Computed values

| compound | case | functional | remark | log10 θeq of the intact molecule at 250 °C, neglecting reactions |
|---|---|---|---|---|
| non-crystalline SiO2 with 4.1 surface OH groups per square nanometer | (cyclopentadienyl)trimethoxohafnium adsorbed on a full inhibitor layer of bis(dimethylamino)dimethylsilane (bound by SiMe2(NMe2)2 + H* → SiC4H12N* + C2H7N; 2.1 per nm²), in-plane cell area 1.45 nm², pressure of the gas 10 Pa | transition-state theory on ωB97M-V//r2SCAN+rVV10 | not checked against measurements; one patch of a glass that a learned potential made; the slab has a lower form; with estimated vibrations | -6.4 |